Calculated properties

Na4SnO4 (P-1)
functional: r2SCAN meta-GGA
heat of formation: -1.71 eV/atom

WMo2Cr3 (Cmmm)
functional: r2SCAN meta-GGA
heat of formation: 0.17 eV/atom